Calculated properties

| Compound | Symmetry | Case | Functional | Remark | Result |
|---|---|---|---|---|---|
| BiCoF5 | C2/c | - | DFT-HSE06 | - | theoretical band gap 4.72 eV |
| hexagonal Laves phase LuOs$_2$ | - | - | DFT-r2SCAN | - | interband ε2 (0.5 eV) 89; interband ε2 (0.75 eV) 61; interband ε2 (1 eV) 42; interband ε2 (1.25 eV) 33; interband ε2 (1.5 eV) 35; interband ε2 (2 eV) 34 |
| La3Au7Ga4 | C2/m | - | DFT-r2SCAN | - | nearest neighbours (Au–Ga) 2.59 Å; nearest neighbours (La–Au) 3.15 Å; nearest neighbours (La–Ga) 3.17 Å |
| Ni$_6$In$_2$C | No. 225 | - | DFT-r2SCAN | - | elastic constant (C11) 230 GPa; elastic constant (C12) 155 GPa; elastic constant (C44) 65.2 GPa |
| Ta$_4$RhSi | No. 124 | - | DFT-r2SCAN | - | reflectance (450 nm) 54 %; reflectance (550 nm) 52 %; reflectance (633 nm) 54 %; reflectance (650 nm) 55 % |
| LuCuS$_2$ | No. 62 | - | DFT-r2SCAN | - | elastic constant (C44) 30.9 GPa; elastic constant (C55) 48.0 GPa; elastic constant (C66) 32.4 GPa |
| Ca$_2$Ag$_2$Zn | No. 127 | - | DFT-r2SCAN | - | density 4.99 g/cm³ |
| BeIBr | No. 46 | - | r2SCAN+rVV10 | - | electrons per atom (filled shells, I 5p) 5.1; band centre from the valence band top (filled shells, I 5p) -1.34 eV; electrons per atom (filled shells, Br 4p) 5.2; band centre from the valence band top (filled shells, Br 4p) -2.47 eV |
| ScZr$_5$ | No. 8 | - | DFT-r2SCAN | metallic, and in good metals electrons carry most of the heat | bulk over shear modulus 1.94; longitudinal sound speed 5.03 km/s; transverse sound speed 2.78 km/s; mean sound speed 3.10 km/s; Debye temperature 322 K; minimum lattice thermal conductivity 0.72 W/(m K) |
| BaMn$_2$(P$_2$O$_7$)$_2$ | No. 2 | - | r2SCAN+U | - | electron mass (at 17° from [1−10]) 1.0 m_e; electron mass (at 18° from [110]) 2.3 m_e |
| Hf$_2$Mo$_2$C$_3$ | No. 12 | - | DFT-r2SCAN | - | permittivity at 633 nm (ε1) 9.3; permittivity at 633 nm (ε2) 18 |
| LaGa2Al2 | P4/nmm | - | DFT-r2SCAN | - | bulk modulus 74 GPa |
| Zr$_2$Cu$_2$Zn$_{15}$ | No. 166 | - | DFT-r2SCAN | - | bulk modulus 116 GPa |
| Cs3RuOF5 | I4mm | - | DFT-r2SCAN | - | formation energy -2.48 eV/atom |
| K$_3$PbPu$_3$S$_8$ | No. 166 | - | r2SCAN+rVV10 | - | net spin moment (with spin-orbit coupling) 4.35 μB per formula unit |
| SrCaSb$_4$ | No. 6 | - | r2SCAN+rVV10 | - | sunlight absorbed by an opaque piece 50 %; daylight through a 10 nm film 19 %; width of hyperbolic range 0.00 eV; mean interband ε2 from 800 to 2500 nm 18 |
| Ir4Zn2SnGe | P4/mmm | 119Sn Mössbauer spectrum | DFT-r2SCAN | - | isomer shift against CaSnO3 or SnO2 (Sn) 1.00 mm/s; quadrupole splitting (Sn) 0.43 mm/s; field gradient Vzz (Sn) -5.14 ×10²¹ V/m²; field gradient's asymmetry (Sn) 0.00 |
| YIn$_2$CrS$_6$ | No. 146 | - | DFT-r2SCAN | - | largest spin moment within a sphere 2.74 μB |
| Ag4Au3 | C2/m | - | DFT-r2SCAN | - | plasma frequency 7.44 eV; rms Fermi velocity 12.3 ×10⁵ m/s; resistivity times mean free path 11.4 ×10⁻¹⁶ Ω m²; lowest plasma frequency 6.88 eV; highest plasma frequency 7.95 eV; resistivity times mean free path along best axis 9.78 ×10⁻¹⁶ Ω m² |
| Sc$_4$FeTe | No. 15 | - | DFT-r2SCAN | - | mean Bader charge (Sc) 1.10 e; mean Bader charge (Fe) -2.60 e; mean Bader charge (Te) -1.80 e |
| Pd$_2$Al$_3$ | No. 139 | - | DFT-r2SCAN | - | interband ε2 (3 eV) 13; interband ε2 (5 eV) 8.4 |
| Sc$_3$TaAl$_8$ | No. 160 | - | DFT-r2SCAN | - | colour CIELAB (L*) 82; colour CIELAB (a*) -1; colour CIELAB (b*) 2; colour CIELAB (C*) 2 |
| GdCuIn | No. 189 | - | DFT-r2SCAN | - | mean Bader charge (Gd) 1.41 e; mean Bader charge (Cu) -0.94 e; mean Bader charge (In) -0.46 e |
| LaScS$_3$ | No. 62 | - | DFT-r2SCAN | - | distance to the next valence band 0.06 eV |
| MnFeCl5 | C2/c | - | r2SCAN+U+rVV10 | - | electron density of states mass 3.7 m_e; effective density of conduction states at 300 K 1.8e+20 per cm³; distance to the next conduction band of its spin 0.01 eV; distance to the conduction bottom of the other spin 2.70 eV; hole mass 1.1 m_e; hole density of states mass 0.88 m_e |
| Ta3Nb2Ir | Cmmm | - | DFT-r2SCAN | - | reflectance (450 nm) 56 %; reflectance (550 nm) 59 %; reflectance (633 nm) 62 %; reflectance (650 nm) 62 % |
| Sr$_2$AgSi$_2$ | No. 12 | - | DFT-r2SCAN | - | volume 26.1 Å³/atom |
| Cu2GaAlTe4 | I-4 | - | r2SCAN+rVV10 | - | mean electron effective mass 0.26 m_e |
| MgAg$_7$Al$_4$ | No. 164 | - | DFT-r2SCAN | - | colour CIELAB (L*) 83; colour CIELAB (a*) 0.00; colour CIELAB (b*) -2; colour CIELAB (C*) 2 |
| Ag$_5$Au$_2$Ga$_2$ | No. 12 | - | DFT-r2SCAN | metallic, and in good metals electrons carry most of the heat | bulk over shear modulus 5.23; longitudinal sound speed 3.35 km/s; transverse sound speed 1.31 km/s; mean sound speed 1.48 km/s; Debye temperature 169 K; minimum lattice thermal conductivity 0.49 W/(m K) |
| Na$_2$CaI$_2$Br$_2$ | No. 12 | - | r2SCAN+rVV10 | - | field gradient Vzz (Na) -0.25 ×10²¹ V/m²; field gradient's asymmetry (Na) 0.32; quadrupole coupling size (Na) 0.637 MHz; highest NQR line (Na) 0.324 MHz; field gradient Vzz (Ca) -1.65 ×10²¹ V/m²; field gradient's asymmetry (Ca) 0.31 |
| FeNi$_4$Ir | No. 65 | - | DFT-r2SCAN | - | colour CIELAB (L*) 85; colour CIELAB (a*) 0.00; colour CIELAB (b*) 2; colour CIELAB (C*) 2 |